Task: estimate the r²SCAN + T-matrix and Boltzmann transport result for interstitial W in zinc-blende BP (F-43m) (neutral, 1e20 defects/cm³) (remark: this method missed its lab check; rough, as a distortion around the defect is nearly unstable; its structure depends on the supercell's size).
Answer: κ_lat(200 K) 83.4 W/m·K, κ_lat(400 K) 55.6 W/m·K and κ_lat(600 K) 45.4 W/m·K

Task: estimate the r²SCAN+rVV10 on rescaled PBEsol geometries result for the solute Ag on the (111) surface of Co (Fm-3m) (unreconstructed, with the B step (close-packed, with a triangular microfacet), on the vicinal (332) surface with terraces 11.3 Å wide, one Ag per 7.3 Å of step, with Ag in place of a top-layer Co atom in the terrace's middle).
Answer: Ag site moment, m(Ag) 0.0 μ_B